[r2SCAN+U] Co2Y2SrSi3O12 in I41/acd: average volume per atom = 11.4 Å^3/atom
[r2SCAN+rVV10] Er6NiI10 in P-1 (remark: 4f levels left out): calculated electronic band gap = 0.75 eV
[r2SCAN, against HSE06's band edges] HgZn3Te4 in I-42m, interstitial H: donor energy level below the bottom of the conduction band = 0.50 eV, acceptor ionization energy ΔEA from the valence band edge = 1.05 eV, distance of the deepest charge transition level from the closer band edge = 0.50 eV, E_f(H_i⁺, EF = E_VBM) = 1.04 eV
[r²SCAN] Zn2MgRb2Si2H10 in P-1: calculated electronic band gap = 2.48 eV
[r²SCAN] Ti3NbC4 (titanium niobium carbide) in I4/mmm: density = 5.64 g/cm^3, energy relative to competing phases = -1 meV/atom, density of states at the Fermi level = 0.23 per eV per atom
[r²SCAN] Mg3Pt3Au2B (magnesium platinum gold boride) in C2/m, (20-3) surface plane: surface energy σ = 1.07 J/m²
[GGA-PBEsol] LaZn2Ga4 in P-4m2, (110) surface: surface energy σ = 0.62 J/m²
[r²SCAN] LaY2Hf6N9 (lanthanum yttrium hafnium nitride) in P-31m: bulk modulus B = 228 GPa
[HSE] MoNb3Y12O27N in P1: E_f = -3.29 eV/atom
[r²SCAN] NaCuAl2S4 (sodium copper aluminum sulfide) in Pmn21: density = 2.72 g/cm^3, energy relative to competing phases = 52 meV/atom, energy of cohesion = 4.14 eV/atom
[HSE] orthorhombic W3In2O12: calculated electronic band gap = 6.20 eV
[r2SCAN+rVV10] HgBe2Te3 (mercury beryllium telluride) in Imm2: magnetic moment = 0.00 μB/atom
[r²SCAN] CsK3Sn2Cl8 (cesium potassium tin chloride) in P1: density = 2.90 g/cm^3, energy relative to competing phases = 18 meV/atom, energy of cohesion = 3.23 eV/atom
[RPBE] antiperovskite InLa3O(100) surface (remark: on the La2O side of (100), next to In and La): DFT-RPBE N2 dissociation barrier relative to the adsorbed molecule = 1.30 eV, transition-state energy ETS for dissociative adsorption of N2 with the RPBE functional = -0.63 eV
[r2SCAN+rVV10] α-PbO2-type GeO2: density = 6.38 g/cm^3, energy of cohesion = 5.12 eV/atom; vs measured: GeO2 (amorphous): density 3.64 g/cm³; GeO2 (rutile, P42/mnm): cohesive energy 340.9 kcal/mol, or 4.928 eV per atom
[r²SCAN] ZrCo2Al5 intermetallic in I4/mmm: density = 4.99 g/cm^3, energy relative to competing phases = 14 meV/atom, energy of cohesion = 4.66 eV/atom, density of states at the Fermi level = 0.40 per eV per atom
[r²SCAN] GaAl intermetallic in P4/nmm: calculated electronic band gap = 0.00 eV
[r²SCAN] Al5Mg3BiLa12Se27 in P1: bulk modulus B = 49 GPa
[r²SCAN] TaCo6Be intermetallic in Fm-3m: density = 9.99 g/cm^3, energy relative to competing phases = 197 meV/atom, energy of cohesion = 4.94 eV/atom, density of states at the Fermi level = 0.79 per eV per atom
[r²SCAN] CaSrNaSiO4F in P21/c: density = 3.53 g/cm^3, energy relative to competing phases = 16 meV/atom, energy of cohesion = 5.64 eV/atom
[r²SCAN] Bi3Ga5O12 in P2: E_f = -1.77 eV/atom
[r²SCAN] MnCo4Pt3 intermetallic in R-3m, (0001) surface plane: surface energy σ = 1.32 J/m²
[r²SCAN] Cs2KNbF6 (cesium potassium niobium fluoride) in I4/mmm: calculated electronic band gap = 0.74 eV
[r²SCAN] Ru3GdKSi2As in P4/nmm: density = 6.01 g/cm^3, energy relative to competing phases = 18 meV/atom, energy of cohesion = 5.26 eV/atom, density of states at the Fermi level = 0.40 per eV per atom
[r²SCAN] VMo2S4 (vanadium molybdenum sulfide) in C2/m: elongation ratio of the Wulff shape = 1.06, flatness of the Wulff construction = 1.7, fractional area of the dominant set of symmetry-equivalent faces on the Wulff polyhedron = 43 %, surface energy weighted by Wulff facet area fractions = 0.72 J/m², E_f of a 5 nm nanoparticle = -0.878 eV/atom, degree of sphericity of the equilibrium crystal habit = 0.84
[r²SCAN] VFe4Co3 intermetallic in R-3m: modulus of rigidity (G) = 110 GPa, Young's modulus = 276 GPa
[r²SCAN] Lu3Cu3Sb4 (lutetium copper antimonide) in I-43d: magnetic moment = 0.00 μB/atom
[r2SCAN+rVV10] Ga2PtIrMg3Li in P-4m2: magnetic moment = 0.00 μB/atom
[HSE06 (on a learned potential's structures, which DFT didn't relax again where its forces were small, with any size correction from that potential's own relaxations, and in HSE06's lattice)] Ca6GeO8 in Fm-3m, ion: Cu, by: interstitial, directions: 1: lowest barrier to long-range interstitial Cu migration with the HSE06 hybrid functional = 3.51 eV
[r2SCAN+rVV10] Mg3In4 intermetallic in Cmmm, (170) surface plane: work function φ = 3.85 eV
[r²SCAN] scheelite-type VScO4(101) surface in I41/a: surface energy σ = 0.93 J/m²
[r2SCAN+rVV10] SbAs3Se6(20-3) surface in P21/m: surface energy σ = 0.24 J/m²